Simulation summary

crystal, case, theory, remark, mean initial-state chemical shift in O 1s binding energy with respect to the same sites in the defect-free host [eV]
amorphous InGaZnO_x (In/Ga/Zn molar ratio 3/2/1), "13 O atoms (those within 4 Å of the defect) at an O vacancy (charge 0; the missing O was bonded to 2 In and 1 Ga; nearest metals In at 1.8 Å, In at 2.3 Å, Ga at 2.6 Å, Ga at 3.0 Å and Ga at 3.3 Å)", r²SCAN, not checked against measurements; a learned potential made the glass; it may ionize in a larger cell, 0.00
amorphous InGaZnO_x (In/Ga/Zn molar ratio 1/3/2), "12 O atoms (those within 4 Å of the defect) at an O vacancy (charge 0; the missing O was bonded to 3 In and 1 Ga; nearest metals Ga at 1.7 Å, In at 2.2 Å, In at 2.5 Å, In at 2.6 Å and Zn at 3.1 Å)", r²SCAN, not checked against measurements; a learned potential made the glass, 0.07